Simulation summary

The band of the O-H stretch of weakly hydrogen-bonded OH bonded to Si (the higher in wavenumber of 2 such; 2 modes per cell) at the reacting site before the step O-H* + Hf(MeCp)2Me(OMe) → O-Hf(MeCp)2(OMe)* + CH4 on α-cristobalite SiO2(101) with a single-silanol density of 4.9 nm⁻² (1.6 nm² surface cell) was studied in PBEsol, where its average length of the bonds undergoing the stretching vibration equals 0.979 Å.